Ti5WC3 [Cm], +3.38% shear strain between [010] and [100] | GFN1-xTB (tight binding) | elastic strain energy: 4.330 meV per atom | σ_shear: 3.414 GPa
wurtzite gallium(III) arsenide, -1.5% (0001) biaxial strain | PBEsol+D3 | elastic strain energy: 5.633 meV per atom | mean in-plane stress σ∥ (positive = tensile): -2.705 GPa
HgAs2O6 [P-31m, no. 162], +2.25% (0001) biaxial strain | PET-OMat-S (machine-learned potential) | elastic strain energy: 12.59 meV per atom | mean in-plane stress σ∥ (positive = tensile): 7.233 GPa
silicon dioxide [Ima2, no. 46], -3.6% (001) biaxial strain | PBEsol | elastic strain energy: 15.25 meV per atom | mean in-plane stress σ∥ (positive = tensile): -3.275 GPa
Ga3AlN4 [P-43m, no. 215], +1.6% biaxial strain in (001), no Poisson relaxation | PET-MAD-S 1.6+D3(BJ) (machine-learned potential) | elastic strain energy: 7.547 meV per atom | mean in-plane stress σ∥ (positive = tensile): 6.614 GPa
spinel nickel germanate, +1.6% (001) biaxial strain | PET-OMat-S (machine-learned potential) | elastic strain energy: 4.174 meV per atom | mean in-plane stress σ∥ (positive = tensile): 4.006 GPa
Cu4OS [P-43m, no. 215], uniaxially strained by +2% along [111] | PBE+D3(BJ) | elastic strain energy: -0.128 meV per atom | uniaxial stress σ (positive in tension): -0.166 GPa
carbon [R-3m, no. 166], +0.8% (0001) biaxial strain | rev-vdW-DF2 | elastic strain energy: 4.158 meV per atom | mean in-plane stress σ∥ (positive = tensile): 9.290 GPa
MgHfFe2Pt2 [Imm2, no. 44], +2% biaxial strain in (001), no Poisson relaxation | MACE-MPA-0 (machine-learned potential) | elastic strain energy: 14.02 meV per atom | mean in-plane stress σ∥ (positive = tensile): 6.691 GPa
V5B2Si T2 phase, uniaxially strained by -1.2% along [100] | PET-OMat-S (machine-learned potential) | elastic strain energy: 2.264 meV per atom | uniaxial stress σ (positive in tension): -5.349 GPa
SnSi4C5 [P3m1, no. 156], +1.5% (0001) biaxial strain | MACE-MPA-0 (machine-learned potential) | elastic strain energy: 7.049 meV per atom | mean in-plane stress σ∥ (positive = tensile): 6.252 GPa
SnGe3Se4 [C2/m, no. 12], +0.5% (001) biaxial strain | PBEsol | elastic strain energy: 0.403 meV per atom | mean in-plane stress σ∥ (positive = tensile): 0.643 GPa